| compound | space group | case | theory | remark | result |
|---|---|---|---|---|---|
| monoclinic CdHg3Zn2Te6 | Pm | Te-site Se (site 3 of 6), 1 in 12 | DFT (LDA) | - | computed gap between the highest occupied and lowest unoccupied levels 0.018 eV |
| triclinic AgLiCdSiSe2S2 | P1 | - | DFT-PBEsol | - | ΔHf -0.6 eV/atom |
| tetragonal Ag2CuAsS4 | I-4 | Ag-site Hg (site 1 of 2), 1 in 8 | hybrid DFT (HSE06) | doubtful | computed largest eigenvalue gap in the neighborhood of the Fermi level 0.915 eV |
| cubic ZrCu2Ga(110) slab | Fm-3m | 8.7 Å film | hybrid DFT (HSE06) | doubtful: it includes the strain energy of another functional's geometry | surface energy γ 1.7 J/m2 |